Computed values

Mg<sub>2</sub>Ag<sub>2</sub>In in P4/mbm was studied in PET-OMat-S (machine-learned potential), where its bulk modulus equals 55 GPa.
Within PBEsol, VMo4GeSi2 in I4/mcm is found to have a bulk modulus of 240 GPa.
CoC in Fm-3m was studied in HSE06, where its bulk modulus equals 344 GPa.
Within MACE-MPA-0 (machine-learned potential), CoRuP<sub>2</sub> in P2<sub>1</sub>/m is found to have a bulk modulus of 174 GPa.
Within PBEsol, Y8InSe4 in I4/m is found to have a bulk modulus of 65 GPa.
YRh2B2C in Fmmm was studied in PET-OMat-S (machine-learned potential), where its bulk modulus equals 192 GPa.
AuCuIn in I4mm was studied in PET-OMat-S (machine-learned potential), where its bulk modulus equals 85 GPa.
Sc6Co3AsP2 in C2 was studied in PBEsol, where its bulk modulus equals 115 GPa.
Within HSE06, Ta<sub>7</sub>Nb in I4/mmm is found to have a bulk modulus of 202 GPa.
IrPtPd2Ge4 in Pm was studied in PET-OMAD-S (machine-learned potential), where its bulk modulus equals 155 GPa.
Within PET-OMat-S (machine-learned potential), Zr<sub>2</sub>Ni<sub>3</sub>Ir in R-3m is found to have a bulk modulus of 186 GPa.
Fe<sub>3</sub>Co<sub>3</sub>Ni<sub>2</sub> in R-3m was studied in EAM (force field), where its bulk modulus equals 154 GPa.
Within r²SCAN, Mg<sub>4</sub>HgSeTe<sub>4</sub> in Imm2 is found to have a bulk modulus of 39 GPa.
Ti2CoCu in P4mm was studied in PBEsol, where its bulk modulus equals 152 GPa.
Cu<sub>4</sub>Sn<sub>3</sub>Pb<sub>5</sub> in P-43m was studied in PET-OMat-S (machine-learned potential), where its bulk modulus equals 52 GPa.
KLi<sub>2</sub>SbSe<sub>4</sub> in I-42m was studied in PBEsol, where its bulk modulus equals 23 GPa.
Within r²SCAN, In<sub>3</sub>Bi<sub>3</sub>Te<sub>5</sub>Se in Cm is found to have a bulk modulus of 21 GPa.
Fe3PtNi3 in I4mm was studied in PBEsol (remark: doubtful: it relaxed to a cell whose proportions differ from the given one's by over 8%), where its bulk modulus equals 221 GPa.
Within HSE06, Mg<sub>4</sub>Pt<sub>4</sub>Zn<sub>3</sub>In in P-43m is found to have a bulk modulus of 86 GPa.
SrCF in C2/m was studied in LDA, where its bulk modulus equals 66 GPa.
TiV3Ru2Si4 in Amm2 was studied in PET-OMat-S (machine-learned potential), where its bulk modulus equals 176 GPa.
Within PBEsol, HgAg2SeI2 in Cmc21 is found to have a bulk modulus of 27 GPa.
NaLi<sub>2</sub>AcP<sub>2</sub> in P-3m1 was studied in PET-OMat-S (machine-learned potential), where its bulk modulus equals 48 GPa.
Within MACE-MPA-0 (machine-learned potential), Hf<sub>3</sub>UN<sub>4</sub> in Pm-3m is found to have a bulk modulus of 251 GPa.